Compound & Symmetry & System & Functional & Remark & Result \\
\hline
SrZrPdTe₃ & P2₁/m, monoclinic & Fe_Pd defect, 1 in 4 & r²SCAN & doubtful: the moment doesn't fit the electron count, so bands are partly filled on this k-mesh & calculated ε(lowest unoccupied) − ε(highest occupied) 0.000 eV \\
Bi3Te2S & P-3m1 & Sb substituting for Bi (next to 6 Te), 1 in 18 & HSE06+D3(BJ) & - & calculated ε(lowest unoccupied) − ε(highest occupied) 0.080 eV \\
Sb₄Te₃ & R3̄m, rhombohedral & Ga_Sb defect (6-fold site), 1 in 16 & HSE06 & doubtful & calculated ε(lowest unoccupied) − ε(highest occupied) 0.000 eV \\
copper(I) tetracyanoborate & P4̄3m, cubic & Hg_Cu defect, 1 in 4 & DD-r2SCANH & - & calculated ε(lowest unoccupied) − ε(highest occupied) 3.146 eV; net spin magnetization integrated over the cell 1 μ_B; highest spin moment of any atom 0.505 μ_B \\
Sn3Ge5Si4 & Cm & - & HSE06 & - & calculated ε(lowest unoccupied) − ε(highest occupied) 0.157 eV \\
β-tellurium monoiodide & - & V_Te⁰ defect (5-fold site), 24-atom cell & HSE06+D3(BJ) & doubtful: the k-points may have missed a band edge, or a crossing of bands & calculated ε(lowest unoccupied) − ε(highest occupied) 0.132 eV \\
HgP2 & Cm & Te substituting for P (site 2 of 2), 1 in 24 & LDA & - & calculated ε(lowest unoccupied) − ε(highest occupied) 0.000 eV \\
Zr₃Ni₄Bi₂Sb₂ & Fmm2, orthorhombic & Zr-site vanadium (site 2 of 2), 1 in 9 & HSE06 & - & calculated ε(lowest unoccupied) − ε(highest occupied) 0.000 eV; net spin magnetization integrated over the cell 1 μ_B; highest spin moment of any atom 1.986 μ_B \\
Ag₄InBi & F4̄3m, cubic & - & N12-SX & - & calculated ε(lowest unoccupied) − ε(highest occupied) 0.000 eV \\
Bi₃TeS₂ & P3̄m1, trigonal & V_Bi⁰ defect (next to 6 S), 48-atom cell & HSE06+D3(BJ) & - & calculated ε(lowest unoccupied) − ε(highest occupied) 0.000 eV \\
Ga₇As₂Sb₅ & I4̄m2, tetragonal & V_Sb⁰ defect (site 2 of 3), 28-atom cell & r²SCAN & - & calculated ε(lowest unoccupied) − ε(highest occupied) 0.000 eV \\
B-niobium pentoxide & C2/c, monoclinic & Y_Nb defect, 1 in 8 & HSE06 & - & calculated ε(lowest unoccupied) − ε(highest occupied) 0.480 eV; net spin magnetization integrated over the cell 2 μ_B; highest spin moment of any atom 0.687 μ_B \\
GeSi₆ & I4₁/amd, tetragonal & As_Si defect (site 2 of 3), 4.17% As & AM05 & - & calculated ε(lowest unoccupied) − ε(highest occupied) 0.000 eV \\
SnHg₃S₄ & I4̄2m, tetragonal & Cu_Sn defect, 1 in 4 & HSE06 & - & calculated ε(lowest unoccupied) − ε(highest occupied) 0.000 eV \\
Sn₃Sb₄ & P4̄3m, cubic & Sbᵢ⁰ defect, 28-atom cell & vdW-DF3-opt1 & - & calculated ε(lowest unoccupied) − ε(highest occupied) 0.000 eV \\
Hf3SnSSe7 & P3m1 & neutral Se vacancy (site 5 of 7), 36-atom cell & r2SCAN+D3(BJ) & doubtful: the moment doesn't fit the electron count, so bands are partly filled on this k-mesh & calculated ε(lowest unoccupied) − ε(highest occupied) 0.000 eV; calculated largest energy gap near the Fermi level 0.210 eV \\
Mg₂Sn₂P₃As & C2, monoclinic & Ge_P defect (site 1 of 2), 1 in 12 & HSE06 & - & calculated ε(lowest unoccupied) − ε(highest occupied) 0.593 eV; net spin magnetization integrated over the cell 1 μ_B; highest spin moment of any atom 0.301 μ_B \\
Ba₂RuInO₆ & Fm3̄m, cubic & Cl_O defect, 1 in 18 & B1WC & not the ground state & calculated ε(lowest unoccupied) − ε(highest occupied) 1.069 eV; net spin magnetization integrated over the cell 8 μ_B; highest spin moment of any atom 2.026 μ_B \\
Pb₂HfTiO₆ & Cm, monoclinic & V_O⁰ defect (site 2 of 4), 30-atom cell & HSE06 & - & calculated ε(lowest unoccupied) − ε(highest occupied) 1.637 eV \\
alpha-PbO2-type SnO2 & Pbcn & Li substituting for Sn, 1 in 16 & LDA & - & calculated ε(lowest unoccupied) − ε(highest occupied) 0.044 eV \\
Na₂AgP & Cmcm, orthorhombic & Cd_Na defect, 1 in 16 & LDA & - & calculated ε(lowest unoccupied) − ε(highest occupied) 0.000 eV \\
Ca₄NiO₆ & R3̄c, rhombohedral & Sc_Ca defect (8-fold site), 12.5% Sc & HISS & - & calculated ε(lowest unoccupied) − ε(highest occupied) 2.743 eV; net spin magnetization integrated over the cell 1 μ_B; highest spin moment of any atom 0.907 μ_B \\
Ag5PO4Se & P4/nmm & Sn substituting for P, 1 in 4 & LDA & - & calculated ε(lowest unoccupied) − ε(highest occupied) 0.000 eV \\
Ba₃CaSe₄ & Cmmm, orthorhombic & Sb_Se defect (next to 5 Ba and 1 Ca), 1 in 16 & evGW0@r2SCAN & - & calculated ε(lowest unoccupied) − ε(highest occupied) 1.210 eV \\